{"compound": "Ga₂TaV", "space_group": "Pm, monoclinic", "method": "RPA@r2SCAN", "remark": "doubtful: the cell and its end members may not have kept one structure", "mixing energy relative to TaGa and VGa in the Cmcm structure [meV/atom]": 69.60}